DFT results

zinc-blende ZnS, migration of the Cl(S)–V(S) pair, singly positive by HSE06 => migration barrier (in all three dimensions) 2.80 eV